formula, symmetry, system, observed, functional, remark, E_vac − E_CBM [eV]
cadmium telluride (1 1 0), -, film 6.8 angstroms in thickness, "CdTe (zinc blende, F-43m): electron affinity = 4.28 eV (300 K)", r2SCAN, -, 3.60
gamma-copper(I) bromide (1 1 0), -, film 7.9 angstroms in thickness, -, PBEsol, "doubtful: the cells may differ in a second way, such as a distortion that only some of them made, so their differences needn't come from the stated change", 4.19
chalcopyrite CuInSe2, I-42d, "(110) surface, 6.1 Å film", "CuInSe2 (chalcopyrite, I-42d): electron affinity = 4.58 eV (300 K)", PBE, -, 4.46
Pb2SSe (11-20), "R-3m, No. 166", film 8.5 angstroms in thickness, -, PBE+rVV10L, -, 3.50
LiInTe2, P3m1, "(11-20) surface, 9.0 Å film", -, PBEsol, -, 4.46
cadmium sulphide, -, "thin (110)-oriented layer, around 15 angstroms thick, outermost sulfur swapped out for selenium", -, PBE, -, 4.51
WMoSe4, "Cm, No. 8", "2D sheet, layer count 2", -, LDA, doubtful, 4.13
silica (0 1 0), "Pna2_1, No. 33", film 17.8 angstroms in thickness, "SiO2 (amorphous): electron affinity = 0.9 eV (300 K, approximate)", PBE, -, 4.26
Ga2AlAs3, P3m1, "(11-20) surface, 10.2 Å film", -, HSE06, -, 4.06
ScCuS2 (11-20), "P3m1, No. 156", film 5.6 angstroms in thickness, -, HSEsol, -, 3.69
Ga2TeSe, "R3m, No. 160", "2D sheet, 1L nanosheet", -, HSE06@PBE, doubtful, 3.47
MgZnSSe (11-20), "R3m, No. 160", film 6.0 angstroms in thickness, -, PBEsol, -, 3.43
rock-salt LiCl, Fm-3m, "(110) surface, 3.6 Å film", -, r2SCAN, -, 1.35
WSSe, "Cm, No. 8", "2D sheet, 1L nanosheet", -, vdW-DF-cx, doubtful, 4.10
TiSiO4, Cmmm, "(100) surface, 15.7 Å film", -, PW91, -, 6.64
SiGeN2O (1 0 0), "P2_1, No. 4", film 4.8 angstroms in thickness, -, HSE06@PBE, -, 3.88
WTaO4 (1 0 0), "P-42_1m, No. 113", film 9.9 angstroms in thickness, -, r2SCAN, -, 5.01
AlAs, -, "(110) film, about 14 Å thick, with Sb for the outermost As", -, r2SCAN, -, 4.35
3R-WS2, R3m, "sheet, 2 layers", -, rev-vdW-DF2, doubtful, 3.98
lithium telluride, -, "thin (111)-oriented layer, approximately 11 Å thick", -, PW91+U, -, 1.76
high-temperature clinoenstatite (magnesium metasilicate), "C2/c, No. 15", "(0 0 1)-oriented surface, film 7.4 angstroms in thickness", -, r²SCAN+rVV10, -, 2.42
In2CTe (11-20), "R3m, No. 160", film 8.0 angstroms in thickness, -, PBE+D3(BJ), -, 4.22
cubic boron nitride (1 1 0), -, film 11.5 angstroms in thickness, "BN (cubic, F-43m): electron affinity = -0.3 eV", HSE06@PBE, -, 3.61
KMgAs (11-20), "P6_3mc, No. 186", film 4.5 angstroms in thickness, -, PBEsol, -, 1.97